First-principles data

According to PBEsol, a palladium interstitial defect in MgO (in the most stable geometry along its diffusion pathway) (remark: not checked against measurements) has a lowest principal value of the elastic dipole (positive if it expands the crystal) (charge +2, Fermi level at the valence band top) of 13.1 eV, a middle principal value of the elastic dipole (positive if it expands the crystal) (charge +2, Fermi level at the valence band top) of 38.0 eV and a highest principal value of the elastic dipole (positive if it expands the crystal) (charge +2, Fermi level at the valence band top) of 42.7 eV.
According to HSE06, N_O near the SiO2/GaN polar-face interfaces (interface 1 between GaN (Ga face, (0001)) and amorphous SiO2, 1.3 Å into the SiO2, mixed site with 1 Ga and 1 Si neighbours) (remark: one site in one model; this method missed its lab check; includes rebonding) has a vertical level above valence band of GaN (charge 0 to -1) of 3.63 eV, a relaxation energy after the vertical transition (charge 0 to -1) of 1.58 eV, a vertical level above valence band of GaN (charge -1 to 0) of 0.93 eV, a relaxation energy after the vertical transition (charge -1 to 0) of 1.12 eV and a mass-weighted displacement ΔQ between the charge states (0/-1) of 12.6 amu^½ Å.
According to r²SCAN, platinum replacing aluminum in YAl3N4 (Cm, monoclinic) (ordered alloy, Wyckoff position 2a, coordinated by 4 N at an average distance of 1.95 Å) has a Bader charge of the Pt atom (defect charge +3) of 0.49 e, a Bader charge of the Pt atom (defect charge +2) of 0.27 e, a Bader charge of the Pt atom (defect charge 0) of 0.52 e, a Bader charge of the Pt atom (defect charge -1) of 0.19 e, a Bader charge of the Pt atom (defect charge -2) of -0.16 e and a Bader charge of the Pt atom (defect charge -3) of -0.66 e.
At the rev-vdW-DF2 level, Zr(CH3)2Cp adsorbed on Al-terminated D023-ZrAl3(110) shows a net Bader charge on the adsorbate of -0.54 e, a work function change on adsorption (one adsorbate per 1.47 nm²) of -0.52 eV and a highest harmonic wavenumber of the adsorbate of 3157 cm-1.
According to rev-vdW-DF2, MoO2F2 adsorbed on Mo(110) already carrying 14.3 Zn adatoms per square nanometre (surface cell area 1.12 nm²) has a net Bader charge on the adsorbate of -1.05 e, a work function change on adsorption of 0.53 eV and a highest harmonic wavenumber of the adsorbate of 820 cm-1.
According to LAK on r2SCAN geometries, a Zn atom (bonded to 4 O; 3.70 Å from the defect) at an O vacancy (charge +2; the missing O was bonded to 2 In and 2 Zn; nearest metals Zn at 2.0 Å, In at 2.4 Å, Zn at 2.6 Å, In at 2.9 Å and Zn at 3.3 Å) in amorphous indium-zinc oxide (1:5 In:Zn) (remark: such values missed their lab check; a learned potential made the glass) has a quadrupole coupling C_Q of ⁶⁷Zn of -12.4 MHz.
At the r²SCAN level, a Ga atom (bonded to 4 O; 1.70 Å from the defect) at an O vacancy (charge +2; the missing O was bonded to 3 Ga; nearest metals Ga at 1.7 Å, Ga at 2.1 Å, Ga at 2.2 Å, Ga at 2.5 Å and Ga at 3.3 Å) in amorphous indium-gallium oxide (1:5 In:Ga) (remark: such values missed their lab check; a learned potential made the glass; the sign means little, as η is near 1) shows a quadrupole coupling C_Q of ⁷¹Ga of 13.0 MHz and a field-gradient asymmetry η of 0.99.
According to r²SCAN, an O atom (of a hydroxyl; neighbours Ga at 2.09 Å (which has 5 O), In at 2.23 Å (5 O), In at 2.35 Å (6 O); H at 1.007 Å; 1.01 Å from the defect) at interstitial H (charge +1; as a hydroxyl; nearest metals Ga at 2.3 Å, In at 2.4 Å, In at 2.6 Å, Ga at 2.7 Å and In at 2.9 Å) in amorphous indium-gallium oxide (1:2 In:Ga) (remark: such values missed their lab check; a learned potential made the glass; the sign means little, as η is near 1) has a quadrupole coupling C_Q of ¹⁷O of -2.96 MHz and a field-gradient asymmetry η of 0.91.
According to r2SCAN+rVV10, the reaction PH2C(CH3)3(g) → PH2* + C(CH3)3* (dissociative adsorption; PH2 goes to the Si rest atom and C(CH3)3 to the Si adatom) at an adatom and the nearest rest atom (bare Si and bare Si) on clean Si(111)-(2×2) adatom reconstruction (1.54 nm² surface cell) has a zero-point correction to the reaction energy (from the separated reactants to the product) of 0.00 eV.
According to harmonic transition-state theory on r2SCAN+rVV10//rev-vdW-DF2, the reaction CH3CH2I* → CH3CHI* + H* on Rh(111) precovered with 3.0 CH2CHCH2 per nm² (1.01 nm² cell) (remark: the same calculation in rev-vdW-DF2 missed its lab check on clean surfaces' barriers; the barrier may be too high, as the path starts above the reactants' lowest state; the slab's lower magnetic state isn't used) has a log10 of the forward rate constant in s⁻¹ (200 °C) of 3.5, a log10 of the forward rate constant in s⁻¹ (300 °C) of 5.0 and a log10 of the forward rate constant in s⁻¹ (400 °C) of 6.1.
According to r2SCAN+rVV10, the reaction Si-O + H2 → Si-H + H-O of one molecule with one Si-O bond in densified non-crystalline SiO2 (product state for one 1.65 Å Si–O bond chosen for a low-energy transition state, attacked Si bonded to 4 O, leaving O bonded to 2 Si with a bond angle of 123°) (remark: the glass is a bond-switching model) has a distance from the attacked Si to the leaving O of 2.61 Å, a distance from the attacked Si to the molecule's attacking H of 1.46 Å, a distance from the molecule's attacking H to the transferred H of 2.50 Å and a distance from the leaving O to the transferred H of 0.97 Å.
At the r2SCAN+rVV10 level, a Si DB backed by three Si atoms near the Si(001)/HfO2 interface (0.7 Å into the Si from interface 2, the lower (001) face of Si against HfO2, total charge 0, reaction: Si-H + HF → Si-F + H2) (remark: one path at one site in one model; not checked against measurements) shows a forward barrier of 1.56 eV, a reverse barrier of 2.31 eV and a reaction energy (final less initial state) of -0.75 eV.
According to PBEsol ΔSCF on r2SCAN geometries, a zirconium vacancy next to niobium replacing zirconium in monoclinic ZrO2 (charge -3, atom: O with 2 Zr at 1.93 to 2.02 Å, 2.1 Å from the defect) (remark: such values missed their lab check) has a core-level O 1s binding-energy shift (relative to the same site in the perfect crystal) of -1.30 eV and a core-level O 1s binding-energy shift (relative to the mean over O's sites in the perfect crystal) of -1.53 eV.
At the r2SCAN ΔSCF on r2SCAN+rVV10 geometries level, a surface O atom (bonded to 2 Hf, and to In of the adsorbate; level with the adsorbate-free surface's top heavy atom) beside intact adsorbed InMe3 on bare (001) surface of monoclinic HfO2 (surface concentration Γ = 0.95 nm⁻²) (remark: its lab check passed, but had no case like this; the surface is metastable, as it has a lower form) shows a core-level O 1s binding energy (from the vacuum level of the adsorbate-free surface, calibrated to one measured line) of 535.53 eV, a core-level O 1s binding-energy shift (relative to the substrate's own line) of -0.51 eV, an initial-state part of the O 1s shift (relative to the substrate's own line) of -0.46 eV and a final-state (screening) part of the O 1s shift (relative to the substrate's own line) of -0.05 eV.
At the rev-vdW-DF2//r2SCAN+rVV10 level, the ligand transfer Cl* + HCOOH → HCOO* + HCl, which hands HCOO to the added Co atom (originally bonded to 4 Cl) on CoCl2(10-14) with one added CoCl2 unit (1.49 nm² cell) (remark: not checked against measurements) shows an adsorption energy before reaction (negative if bound) of -1.11 eV, a reaction energy (from the separated reactants to the separated products) of 0.17 eV, a reaction energy (from the separated reactants to the adsorbed products, before desorption) of -0.06 eV, a desorption energy of the gaseous product of 0.23 eV and a reaction energy (from the separated reactants to the separated products, in the surface's lowest form found) of -0.12 eV.
According to HSE06 ΔSCF on r2SCAN+rVV10 geometries, a C atom (in C9H21O3Ti; bonded to 3 H and C; one of 6 alike) of the adsorbed product of the step O-H* + Ti(OiPr)4 → O-Ti(OiPr)3* + iPrOH on hydroxylated wurtzite ZnO(10-10), with 3.0 terminal OH, 3.0 bridging OH and 3.0 H2O per nm² (coverage 0.75 per nm²) (remark: not checked against measurements; the product may have lower forms) has a core-level C 1s binding-energy shift (relative to C bonded to 3 H and C in gaseous Ti(OiPr)4) of -0.48 eV.